Calculated properties

r²SCAN+U gives the sodium yttrium plutonium bromide NaYPuBr6 (space group P-31c) a computed bandgap of 0.73 eV.
r²SCAN predicts that Zr3Fe2In3 (space group P-62m) has a total magnetic moment per atom of 0.31 μ_B/atom.